Calculated properties

Calculations on Li on Ca's site in Ca4MgSi2N6 (Fddd) (site 16g at 0.12 0.12 0.47) with r2SCAN with HSE06 band edges (remark: further charges may be stable) yield a number of unpaired electrons in the 0 charge state of 1 and a number of unpaired electrons in the -1 charge state of 0.00.

Calculations on the Sb_Sr defect in SrSbS2F (P-1) (2i site at (0.23, 0.48, 0.11), under the growth conditions most favorable for the defect) with r2SCAN+rVV10 with HSE06 band edges yield an E_form at the VBM (q = +1) of -0.27 eV and an E_form at the VBM (q = -1) of 3.00 eV.

Calculations on AgLaP2Se6 (P-31c) with r2SCAN+rVV10 yield an electron affinity (EA) of a single layer of 4.25 eV, a geometric thickness of one layer (without vdW radii) of 3.62 Å, a monolayer strain on release from the crystal of 0.0 %, an interlayer spacing in the crystal of 6.86 Å and a nearest atom-pair distance across the interlayer gap of 3.76 Å.

With r2SCAN+rVV10, we obtain for a chemically disordered alloy of Ba4GeAs2P2 (P-43n) a ΔE_mix of 1.9 meV per atom, a mixing enthalpy interaction parameter of 0.017 eV per shared site, a D_calc of 4.76 g cm⁻³ and an excess volume relative to Vegard's law of 0.0 %.

With hybrid DFT (HSE06), we obtain for the (01-12) face of ScInB2O6 (R-3) (terminated by half a plane of O, with half a plane of B2O2, half a plane of O and ScIn beneath, from the bulk band edges) a CBM depth below vacuum of 3.09 eV.

Calculations on the As_Ga defect in luzonite-type GaIn3As4 (P-43m) with DD-RSH-CAM (remark: further charges may be stable) yield a (+2/+1) defect level above the top of the valence band of 0.40 eV and a (+2/+1) defect level below the bottom of the conduction band of 0.27 eV.

With r2SCAN+U, we obtain for the (11-20) face of GaInNiF6 (P312) (F-terminated, with F beneath, from the bulk band edges) a CBM depth below vacuum of 2.95 eV.

With DFT (r2SCAN), we obtain for Pd migration by the interstitial mechanism in ZrO2 (P21/c) (monoclinic, charge 0) an energy barrier for migration within the (1 0 0) plane of 2.36 eV and an upper bound to the energy barrier for migration in three dimensions of 2.60 eV.

With r2SCAN with HSE06 band edges, we obtain for the Al_Ge defect in chalcopyrite magnesium germanium diphosphide (defect formation energy minimized over growth conditions) an E_form at the VBM (q = +1) of 1.73 eV, an E_form at the VBM (q = 0) of 1.45 eV and an E_form at the VBM (q = -1) of 1.50 eV.

With DFT (r2SCAN), we obtain for a chemically disordered alloy of LuxBi1−xVO4 (x = 0.75) (I4_1/amd) a ΔE_mix of 4.9 meV per atom, a mixing enthalpy interaction parameter of 0.157 eV per shared site, a D_calc of 6.29 g cm⁻³ and an excess volume relative to Vegard's law of 0.0 %.

Calculations on the N_O defect in gamma-BiBO (on the 4e position, fractional coordinates 0.15, 0.63, 0.62) with r2SCAN with HSE06 band edges yield a number of unpaired electrons in the +2 charge state of 1, a number of unpaired electrons in the +1 charge state of 0.00, a number of unpaired electrons in the 0 charge state of 1 and a number of unpaired electrons in the -1 charge state of 0.00.

With r2SCAN with HSE06 band edges, we obtain for Lu on Ti's site in Lu2Ti4O11 (C2/c) (site 8f at 0.03 0.48 0.4) (remark: further charges may be stable) a number of unpaired electrons in the 0 charge state of 1 and a number of unpaired electrons in the -1 charge state of 0.00.